DFT results

compound  space group  theory  bulk modulus [GPa]
Zn2Ge  Fm-3m  LDA  80
intermetallic Ni2Cu2InSn  #107  PBEsol  134
intermetallic Zr2TaRh  #123  HSE06  161
RuCoGaGe (ruthenium cobalt gallium germanide)  #216  MACE-MPA-0 (machine-learned potential)  199
CuAgHgGeS4  I-4  PBEsol  73
intermetallic CaCu2Al  #166  PBEsol  61
intermetallic MgNi5  #65  EAM (force field)  120
Mg3AlB8  P6/mmm  PET-OMAD-S (machine-learned potential)  157